{"compound": "MgCa4Te4S", "space_group": "Immm", "method": "SCAN", "remark": "doubtful: it includes the strain energy of another functional's geometry", "ΔE_mix vs. Immm Ca4MgS5 and Immm Ca4MgTe5 [meV per atom]": 34.54}